DFT results

At the vdW-DF2 level, As2Li3Sc (P-3m1) shows a formation energy from the elements of -0.93 eV/atom.
According to PET-OMat-S (machine-learned potential), RhTiZn (C2/c) has a formation energy from the elements of -0.55 eV/atom.